Si₃N₄/Al₀.₂₅Ga₀.₇₅N stack with interfaces on the polar Al₀.₂₅Ga₀.₇₅N faces, Ga atom (bonded to 1 H at 1.55 Å and 3 N at 1.98 to 1.99 Å; bonded to the added H; 0.7 Å into the Al0.25Ga0.75N from the interface at the metal face (0001) of Al0.25Ga0.75N) at interstitial H (charge -1; 0.9 Å into the amorphous Si3N4 from the interface at the metal face (0001) of Al0.25Ga0.75N) in a stack by hybrid DFT (HSE06) (remark: one small model of the interface; a bond of the stack has broken) => q_IAO(Ga) in the ground state 0.64 e